{"formula": "MgHf2Ni4Al", "sg": "P-3m1", "xc": "GAM", "computed band gap Eg [eV]": 0.00}